{"compound": "InYTe₂", "space_group": "R3̄m", "system": "carriers: both", "method": "HSE06", "HSE06 minimum direct VB1–VB2 splitting near the VBM [eV]": 1.40}